KMgF3(110) (Pm-3m)/BaTiO3(11-20) (R3m) interface by r²SCAN+rVV10 -> work of separation W_sep 2.21 J/m^2, smallest cross-interface atomic separation 2.03 Å, potential step due to the interface dipole 0.299 eV
RbLuO2(10-14) (R-3m)/RbTmO2(10-14) (R-3m) interface by r²SCAN+rVV10 -> work of separation W_sep 1.58 J/m^2, smallest cross-interface atomic separation 2.24 Å, potential step due to the interface dipole -0.140 eV
Pd4Se(001) (P-42_1c)/Y2Si2O7(110) (C2/m) interface by r²SCAN+rVV10 (remark: this method failed a lab check: work of separation) -> work of separation W_sep 1.11 J/m^2
Cd(0001) (P6_3/mmc)/C(111) (Fd-3m) interface by r²SCAN+rVV10 (remark: this method failed a lab check: work of separation) -> work of separation W_sep 0.731 J/m^2